DFT results

crystal  space group  method  remark  energy of mixing from SnGeO4 and ZrGeO4 in the P21/c structure [meV/atom]
ZrSnGe$_{2}$O$_{8}$  P$\bar{1}$, No. 2  vdW-DF-cx  doubtful: the cell and its end members may not have kept one structure  -3.133